DFT results

Q: What does r²SCAN with semicore states give for an In atom (bonded to 6 O at 2.09 to 2.36 Å) in a-InGaZnO4 (cooling rate 270 K/ps) (defect-free, quenched sample 7) (remark: such values missed their lab check, which had only other elements; a learned potential made the glass)?
A: The quadrupole coupling constant C_Q of ¹¹⁵In is 133 MHz.

Task: estimate the r²SCAN result for an In atom (bonded to 5 O at 2.05 to 2.29 Å) in amorphous In-Ga-Zn-O (In:Ga:Zn = 10:1:1) (defect-free, quenched sample 1) (remark: such values missed their lab check, which had only other elements; a learned potential made the glass).
Answer: quadrupole coupling constant C_Q of ¹¹⁵In 193 MHz and electric-field-gradient (EFG) asymmetry η 0.39

Q: What does HSE06 on r²SCAN geometries give for an In atom (bonded to 5 O; 2.79 Å from the defect) at interstitial H (charge -1; as H on metal; nearest metals In at 1.8 Å, In at 2.2 Å, In at 2.8 Å, In at 3.4 Å and In at 3.5 Å) in a-In2O3 (remark: such values missed their lab check, which had only other elements; a learned potential made the glass; usually not the lowest form at this charge)?
A: The quadrupole coupling constant C_Q of ¹¹⁵In is 159 MHz.

Task: estimate the r²SCAN with semicore states result for an In atom (bonded to 5 O at 2.06 to 2.27 Å) in a-In-Ga-O (cation ratio In:Ga = 3:1) (defect-free, quenched sample 2) (remark: such values missed their lab check, which had only other elements; a learned potential made the glass).
Answer: quadrupole coupling constant C_Q of ¹¹⁵In -281 MHz

Q: What does HSE06 on r²SCAN geometries give for an In atom (bonded to 4 O; to 6 O without the defect; 3.24 Å from the defect) at interstitial H (charge -1; as a hydroxyl; nearest metals Ga at 2.5 Å, Ga at 2.6 Å, In at 2.7 Å, In at 2.7 Å and In at 2.8 Å) in amorphous In-Ga-Zn-O (In:Ga:Zn = 2:1:1) (remark: such values missed their lab check, which had only other elements; a learned potential made the glass; metals trap two of the electrons, and in HSE06 such forms are almost never as stable as charge +1; includes a lasting rearrangement of the glass; the sign means little, as η is near 1)?
A: The quadrupole coupling constant C_Q of ¹¹⁵In is -108 MHz.